According to RPBE, a (101)-oriented marcasite-type NiSb₂ surface has a DFT-RPBE CO adsorption energy of -0.52 eV.